surface reaction CHNH2_ads → CHNH_ads + H_ads on single-crystal Ru(10-11) by rev-vdW-DF2 (remark: not checked against measurements) -> ΔE of reaction with adsorbates at infinite separation -0.77 eV
bare Mo(110), etch step CCl4(g) → CCl (on 3 Mo) + 3 Cl (each on 3 Mo) (CCl4 breaking its C-Cl bond), 1.12 nm² cell by r²SCAN+rVV10 (remark: not checked against measurements) -> E(product) − E(separated reactants) -9.67 eV
model SiOCH: methylated a-SiO2, 2.8 Si-CH3 nm⁻², 1.4 OH nm⁻², reaction O-H* + Mo(PhEt)2 → O-Mo(PhEt)(PhEt·H)* (Mo(PhEt)2 = bis(ethylbenzene)molybdenum), 1.45 nm² cell by ωB97M-V//r²SCAN+rVV10 (remark: not checked against measurements; one patch of a glass that a learned potential made; the slab may have a lower form) -> reaction energy with the products still adsorbed, referenced to the separated reactants -0.58 eV
surface reaction Al(N(CH3)2)3F(ads) → Al(N(CH3)2)3(ads) + F(ads) on RuAl(100) with Al termination by rev-vdW-DF2 (remark: this method puts whole depositions too far uphill) -> ΔE of reaction with adsorbates at infinite separation 0.24 eV
cyclo[C(CH2)CHCHCHCH]* → cyclo[C(CH)CHCHCHCH]* + H* on Rh(111) by rev-vdW-DF2 (remark: not checked against measurements) -> ΔE of reaction with adsorbates at infinite separation 0.47 eV
amorphous Si3N4 with 4.3 NH2 and 4.3 NH per nm², reaction [C2H3O2]* + Hf(MeCp)2Me(OMe) → Me* + [C2H3O2]Hf(MeCp)2(OMe) (Hf(MeCp)2Me(OMe) = methoxo(methyl)bis(methylcyclopentadienyl)hafnium) at a full inhibitor layer of acetic acid (bound by AcOH + NH2* → C2H3O2* + NH3; 4.3 per nm²), 1.16 nm² cell by HSE06-D3(BJ)//r²SCAN+rVV10 (remark: not checked against measurements; its edge-sharing tetrahedra may be unusually reactive; one patch of a glass that a learned potential made; the slab has a lower form) -> reaction energy with the products still adsorbed, referenced to the separated reactants -0.48 eV
hydroxylated α-Al2O3(0001) surface (15.3 bridging OH nm⁻²), reaction O-H* + O-SiH2(NHtBu)* → (O)2SiH2* + tBuNH2 (later ligand exchange; following O-H* + SiH2(NHtBu)2 → O-SiH2(NHtBu)* + tBuNH2; the grafted Si is bonded to one O of the surface), 1.37 nm² cell by r²SCAN+rVV10 (remark: not checked against measurements; the by-product is still bonded) -> energy change of reaction up to the adsorbed products 0.55 eV
clean W(110) surface, reaction Ta(NMe2)5 → Ta(NMe2)4* + NMe2* (Ta(NMe2)5 = pentakis(dimethylamido)tantalum) at a full inhibitor layer of (dimethylamino)trimethylsilane (bound by SiMe3(NMe2) → SiC5H14N* + ½ H2; 2.0 per nm²), 1.48 nm² cell by r²SCAN+rVV10 (remark: not checked against measurements; a product has no bond to the surface, and might desorb; the inhibitors move aside, over an unknown barrier) -> reaction energy with the products still adsorbed, referenced to the separated reactants 0.60 eV
the reaction H2* → 2 H* on Ir(111) precovered with 1.2 (EtCp) per nm², 1.61 nm² cell by RPBE//rev-vdW-DF2 (remark: not checked against measurements) -> ΔE of reaction with adsorbates at infinite separation -0.44 eV
the reaction NH* + O* → OH* + N* on Si-terminated C49-TiSi2(021) (axes a < c < b) by rev-vdW-DF2 (remark: not checked against measurements) -> ΔE of reaction with adsorbates at infinite separation 0.35 eV